Simulation summary

At the rev-vdW-DF2//r2SCAN+rVV10 level, initially bare Rh(111), after adsorbing 8.0 Cl per nm² (0.75 nm² cell) (remark: r2SCAN+rVV10 missed its lab check on level shifts; r2SCAN+rVV10's magnetism here may be an artefact) shows a vacuum level relative to the Fermi level of 5.89 eV and a work-function difference, modified minus unmodified surface of 0.45 eV.